According to r2SCAN-D4//ωB97X-D3(BJ), the gas-phase formation of BCl2OCH2CH3 and HCl from BCl3 and CH3CH2OH by protonolysis has a ΔrH(298 K) of -68.0 kJ mol⁻¹.

At the r2SCAN+rVV10 level, a Sb atom (in C8H23OSb2Si2; bonded to O and Sb, and to O of the surface) of the adsorbed product of the step O-Sb(OEt)2* + Sb(SiMe3)3 → O-Sb(OEt)(Sb(SiMe3)2)* + SiMe3(OEt) (earlier: Sb(OEt)3 binds at O-H and loses OEt as EtOH) on silanol-terminated SiO2 (α-cristobalite, (101) face) with 4.9 single ≡Si–OH sites per nm² (adsorption density 0.61 nm⁻²) (remark: the product may have lower forms) shows a Sb–O bond length of 1.99 Å, a Sb-Sb bond distance of 2.82 Å, a d(Sb–O_surf) of 1.96 Å and a vertical distance above the highest heavy atom of the adsorbate-free surface of 1.5 Å.

According to r2SCAN meta-GGA, B trapped at a vacancy of Mo in MoN (Pnma) (B next to 3 N) (remark: rough, from a coarse k-mesh) has a relaxation volume of -1.1 Å3.

According to r2SCAN meta-GGA, an O atom (bonded to 1 In and 2 Ga; 3.30 Å from the defect) at an O vacancy holding one H (charge -1; as H on metal; the missing O was bonded to 1 In, 1 Ga and 1 Zn; nearest metals Ga at 1.8 Å, Zn at 2.1 Å, In at 2.6 Å, Zn at 3.0 Å and Ga at 3.2 Å) in amorphous In-Ga-Zn oxide (In:Ga:Zn = 1:2:1) (remark: not checked against measurements; a learned potential made the glass; it may ionize in a larger cell; metals trap two of the electrons, and in HSE06 such forms are almost never as stable as charge +1; without the cell's charged background, about 0.2 eV higher per unit of positive charge; with the core hole its sign may differ) has an O 1s binding energy shift in the initial-state approximation, relative to the O mean in the pristine film of 0.20 eV and an initial-state O 1s core-level shift (CLS) from the same atom's binding energy in the pristine structure of -0.26 eV.

According to LC-ωPBE-D3(BJ)/SMD//B3LYP-D4, the aqueous cleavage of the Si-O bond of SiF-O at a corner of the prism Si6O9, on the edge between its two triangles, whose other corners bear H (a cluster model of SiO2) by OH⁻ (3 additional explicit H₂O, etchant at 1 mol L⁻¹, associative reaction path) (remark: this method missed its lab check; the change with temperature is unreliable) has a log10 of the reaction rate per bond in 1/s from the Eyring equation at 80 °C with 1 M etchant of 3.5.

According to HSE06 on r2SCAN geometries, an In atom (bonded to 5 O; 3.04 Å from the defect) at an O vacancy (charge +2; the missing O was bonded to 2 In and 1 Zn; nearest metals Zn at 2.4 Å, Zn at 2.6 Å, In at 2.7 Å, In at 3.0 Å and In at 3.1 Å) in amorphous In-Ga-Zn-O (In:Ga:Zn = 2:1:3) (remark: such values missed their lab check, which had only other elements; a learned potential made the glass) has an indium-115 quadrupolar coupling C_Q of -192 MHz.

According to harmonic transition-state theory on rev-vdW-DF2, the step TiI4(ad) + Si(ad) → TiI3(ad) + SiI(ad) on the Si/Ti termination of Ti5Si3(0001) (remark: this method missed its lab check on barriers; the program warned about an electronic state; only an estimate, as no saddle converged) has a log10 of the forward rate constant in s⁻¹ at 200 °C, per site at unit coverages of 6.3, a log10 of the forward rate constant in s⁻¹ at 300 °C, per site at unit coverages of 7.3, a log10 of the forward rate constant in s⁻¹ at 400 °C, per site at unit coverages of 8.1 and a 300 °C reverse rate constant per site at unit coverages, log10(k/s⁻¹) of -0.3.

At the GGA-PBEsol level, the band of the wag of CH2 bonded to C and Si (mixed with the bend of NH bonded to two Si; one mode per cell) at the reacting site after the step N-H* + Si(nPr)(OMe)3 → N-Si(nPr)(OMe)2* + MeOH on β-Si3N4(0001) with 6.0 NH2 and 6.0 NH per nm² (1.5 nm² cell) (remark: such values missed their lab check in r2SCAN+rVV10; the product may have lower forms) shows a harmonic normal-mode frequency of 1168 cm^-1.

At the GGA-PBEsol level, Pca21-phase Hf0.5Zr0.5O2 doped with 6.25% Gd and 3.12% Ge (cation-site basis) and containing 1.56% compensating O vacancies (O-site basis) (zero stress, one Zr15Hf14Gd2GeO63 special quasirandom structure (SQS)) (remark: not checked against measurements) shows an ε∞ (mean) of 5.24.

According to r2SCAN+rVV10, the etch step *InBr + Br2(g) → *InBr-Br + Br (on 1 As), where Br is shared with In (Br2 splitting its Br-Br bond; once the site has reacted with 1 Br2) on (110)-oriented InAs with a clean surface (1.57 nm^2 surface supercell) (remark: not checked against measurements) has an adsorption energy E_ads prior to reaction, with negative values for exothermic adsorption of -1.04 eV.

According to PBEsol on HSE06 geometries, an Au atom occupying a Ga lattice site in ZB gallium monoarsenide (charge 0, spin 1, about C3v symmetry, nucleus: As with 4 Ga at 2.45 to 2.47 Å, 6.19 Å from the atom with the most spin, mean of 6 alike) (remark: the ground state is unsure; sensitive to the k-mesh; the isotropic part lacks core polarization; in a test radical the isotropic part was over 25% off the all-electron value) has a ⁷⁵As isotropic hfcc of 10.2 MHz and a b(⁷⁵As) (anisotropic hf term, A∥ = a + 2b) of 7.71 MHz.

At the GGA-PBEsol level, adsorbed atomic C on the (100) surface of titanium(III) nitride (Fm-3m) (C at the terrace centre of unreconstructed vicinal (501) (terraces 10.5 Å, step line [010]), one C every 8.4 Å of step, coordination 1 N + 1 Ti, all of the terrace) shows a height relative to the unrelaxed terrace of 1.12 Å and a shortest carbon-nitrogen distance of 1.32 Å.

According to HSE06 hybrid DFT, Si on Ga's site with added H near the interface of pseudomorphic Al0.25Ga0.75N on GaN(0001) (4.2 Å into the Al0.25Ga0.75N from interface 1, the Ga face, (0001), of GaN against Al0.25Ga0.75N) (remark: one site in one model; one charge is only metastable; the passivant doesn't stay bonded at the defect; its depth differs with its charge; this method missed its lab check) has an Et − Ev (+2/+1), GaN of 3.52 eV.

According to r2SCAN meta-GGA, an O atom (bonded to 2 Ga and 1 Zn; 3.62 Å from the defect) at an O vacancy holding two H (charge +2; as one H on metal and a hydroxyl; the missing O was bonded to 2 Ga and 1 Zn; nearest metals Zn at 1.7 Å, Ga at 1.8 Å, Ga at 3.1 Å, Ga at 3.3 Å and Ga at 3.3 Å) in amorphous gallium zinc oxide with an atomic Ga:Zn ratio of 2:1 (remark: not checked against measurements; a learned potential made the glass; includes a lasting rearrangement of the glass; without the cell's charged background, about 0.2 eV higher per unit of positive charge; with the core hole its sign may differ) has an O 1s binding energy shift in the initial-state approximation, relative to the O mean in the pristine film of 0.15 eV and an initial-state O 1s core-level shift (CLS) from the same atom's binding energy in the pristine structure of 0.08 eV.

According to RPBE//rev-vdW-DF2, splitting of Ru(PF3)5* into Ru(PF3)4* and PF3* on the (0001) face of ruthenium with preadsorbed hydrogen at 7.5 × 10¹⁴ cm⁻² (cell cross-section 1.59 nm^2) (remark: the barrier may be too high, as the path starts above the reactants' lowest state; no saddle was found on the path; the reactant is unbound in this method, so this means little) has a maximum energy along the proposed reaction path, relative to the adsorbed reactant of 2.53 eV.

According to LAK on r2SCAN geometries, an O atom (bonded to 3 Ga and 1 Zn; 2.94 Å from the defect) at interstitial H (charge +1; as a hydroxyl; nearest metals Ga at 2.4 Å, Zn at 2.5 Å, Zn at 2.5 Å, Ga at 2.6 Å and Ga at 2.8 Å) in amorphous gallium zinc oxide with an atomic Ga:Zn ratio of 5:1 (remark: such values missed their lab check; a learned potential made the glass) has an oxygen-17 quadrupolar coupling C_Q of -2.88 MHz.

According to LAK on r2SCAN geometries, InN:Si (P63mc, [Si] = 2.0×10²¹ cm⁻³, 6.25% of In sites) (periodic charge-neutral doping, pristine r2SCAN lattice constants, SOC not included) (remark: not checked against measurements) has a Fermi level referenced to the CBM in the charged, jellium-compensated undoped cell with as many conduction electrons of 2.031 eV.

At the DD-RSH-CAM level, Pt in an interstitial position in zircon (ZrSiO4) (remark: a lower state may be missing; spin-orbit coupling matters here, and is left out; less sure for a partly filled d or f shell; this method missed its lab check) shows a transition level ε(0/−2) measured from the VBM of 6.08 eV and a transition level ε(0/−2) measured down from the CBM of 1.92 eV.

According to PBEsol + spin-orbit coupling + Landauer transport, the N-decorated Σ5 (310)[001] symmetric tilt grain boundary in bcc W (interstitial solute, areal density 1.26 nm⁻²) (remark: the same calculation in r2SCAN missed its lab check on pure metals' clean boundaries; may not be converged) has a solute contribution to the specific grain boundary resistance of 0.1 fΩ m², a RA product of 1.35 fΩ m², a 1 − T̄ (T̄ = mean electron transmission probability) of 52.0 % and a Landauer conductance per unit area of 0.3867 ×10¹⁵ S/m².

At the r2SCAN+rVV10 level, In_2 on fully CH3-terminated Si(111) (one CH3 on each top Si atom) (lowest-energy geometry found, no chemical reaction with the support) (remark: this method missed its lab check) shows a cluster binding energy per atom vs. separated adatoms on the surface (positive = bound) of 0.66 eV, a detachment energy of one atom to an isolated adatom of 1.32 eV and an E_bind per atom, free-atom reference (positive = stable) of 0.94 eV.

At the DD-RSH-CAM level, an As atom occupying an O lattice site in B-niobia (8f position, CN = 2 (Nb), average neighbour distance 1.94 Å) (remark: a lower state may be missing; an unsure finite-size correction; this method missed its lab check) shows a transition level ε(+7/+5) measured from the VBM of 2.62 eV and a transition level ε(+7/+5) measured down from the CBM of 2.20 eV.

According to TASK on r2SCAN+rVV10 geometries, a (001) slab of ZrO2 in the monoclinic P21/c phase between shorted Ir(110) capacitor plates (8 cation planes, film clamped to the polar phase's lattice, twofold axis a along the polar phase's long axis, fcc Ir strained to the film, abrupt single-domain model) (remark: the same calculation in HSE06 missed its lab check) has an average electron Schottky barrier of the top and bottom interfaces of 1.79 eV and a hole barrier height averaged over both interfaces of 3.17 eV.

According to GGA-PBEsol, the band of the bend of OH bonded to two Hf (the lower in wavenumber of 2 such; one mode per cell) at the reacting site before the step O-H* + InMe3 → O-InMe2* + CH4 on hydroxylated monoclinic HfO2(-111), with 2.3 terminal OH and 2.3 bridging OH per nm² (1.3 nm² cell) (remark: such values missed their lab check in r2SCAN+rVV10) has a harmonic normal-mode frequency of 1022 cm^-1.

At the PBEsol ΔSCF on r2SCAN+rVV10 geometries level, a surface Ge atom (bonded to 3 Si, and to N of the adsorbate; 2.1 Å below the adsorbate-free surface's top heavy atom) beside intact adsorbed pyridine on (100)-oriented Si0.5Ge0.5 in the 2×1 dimer reconstruction with one chemisorbed Cl at every dimer atom (adsorption density 0.82 nm⁻²) (remark: one random arrangement of the alloy; a 3p hole stands in for the 3d one; a bond of the surface opens) shows a binding energy Eb of the germanium 3d5/2 level with respect to the vacuum level of the surface without adsorbates (calibrated to one measured line) of 35.65 eV and a Ge 3d5/2 binding energy shift relative to the substrate peak of 0.69 eV.

According to r2SCAN-D4/SMD//B3LYP-D4, the conversion of H2O2 and Zr(OH)(OSiH3)3 to Zr(OH)(OOH)(OSiH3)2 and SiH3(OH) in an aqueous medium (pure water as a continuum only, non-dissociated solutes at 1 mol/L) (remark: checked against only a few measurements) has a ΔrG(25 °C) of 7.0 kJ mol⁻¹.

According to LC-ωPBE-D3(BJ)/SMD//B3LYP-D4, hydrolysis of the Si–Si bond in the SiGe cluster model SiF3-Si(SiH3)2GeH3 in aqueous solution (associative pathway in pure water, 3 extra explicit H2O) (remark: this method missed its lab check; the change with temperature is unreliable) has a log10 k (Eyring, per bond, k in s⁻¹, 80 °C, pure water) of -2.1 and a log10 k (Eyring, per bond, k in s⁻¹, 160 °C, pure water) of -0.8.

According to r2SCAN+rVV10//rev-vdW-DF2, the dissociation of adsorbed IrCl(CO)3 to adsorbed IrCl(CO)2 and CO on the Ir(111) surface with NH preadsorbed at a coverage of 5.8 nm⁻² (cell cross-section 1.03 nm^2) (remark: the same calculation in rev-vdW-DF2 missed its lab check on clean surfaces' barriers; a bond is so stretched that an adsorbate may be little more than its pieces; the layer rearranges into a higher form than its reference, and a lower one may exist) has a forward barrier Ea,fwd, referenced to the adsorbed reactant of 0.26 eV.

According to optB88-vdW//rev-vdW-DF2, an adlayer of atomic P on Al/Cu-terminated η2-CuAl(001) (axes b < c < a) (1.23 nm² cell) (remark: not checked against measurements; the surface itself rearranges; lies above a mixture of thinner and denser layers in rev-vdW-DF2) has an E_f per adsorbate at 7.3 nm⁻² (average, referenced to PH3(g) and H2(g)) of -0.77 eV and an E_f per adsorbate at 8.1 nm⁻² (average, referenced to PH3(g) and H2(g)) of -0.68 eV.

According to binary-encounter-Bethe (BEB) theory on G0W0 levels//ωB97X-D3(BJ), gaseous Si(iBu)F3 (name: trifluoro(isobutyl)silane) (remark: not checked against measurements) has an electron-impact total ionization cross section (TICS) at 12 eV of 0.0120 Å², an electron-impact total ionization cross section (TICS) at 15 eV of 0.867 Å², an electron-impact total ionization cross section (TICS) at 20 eV of 3.91 Å², an electron-impact total ionization cross section (TICS) at 30 eV of 9.44 Å², an electron-impact total ionization cross section (TICS) at 50 eV of 14.6 Å² and an electron-impact total ionization cross section (TICS) at 70 eV of 16.2 Å².

At the HSE06 ΔSCF on r2SCAN+rVV10 geometries level, a surface Zr atom (bonded to 7 O, and to O of the adsorbate; 1.2 Å below the adsorbate-free surface's top heavy atom) beside intact adsorbed CoCp(CO)2 on OH-terminated m-ZrO2(-111) (4.5 bridging OH nm⁻²) (adsorption density 0.75 nm⁻²) (remark: its lab check passed, but had no case like this; less sure, as electrons probably drifted into a level that the hole pulls down; less sure for a transition metal in a compound) shows a Zr 3d5/2 binding energy shift relative to the substrate peak of 0.54 eV.

According to r2SCAN on HSE06 geometries, a Zn atom occupying an Al lattice site complexed with a Ca atom occupying an Al lattice site in w-aluminium nitride (charge -1, spin 1/2, about Cs symmetry, nucleus: Ca with 5 N at 2.18 to 2.89 Å, part of the defect, 2.19 Å from the atom with the most spin) (remark: the isotropic part lacks core polarization) has a ⁴³Ca Fermi contact coupling of -11.0 MHz and an anisotropic ⁴³Ca hyperfine constant b (A∥ = a + 2b) of -7.23 MHz.

According to BEEF-vdW on rev-vdW-DF2 geometries, an ordered monolayer of the carboxylic acid C7H5F9O2 (R-COOH → RCOO* + ½ H2, R = 1H,1H,2H,2H-perfluorohexyl) on unfunctionalized RuAl(110) (coverage 2.28 molecules nm⁻², 2 per surface cell) (remark: this kind of calculation missed its lab check; r2SCAN+rVV10's magnetism here may be an artefact; such changes were mostly too negative) has a work function shift ΔΦ on coating of 0.02 eV.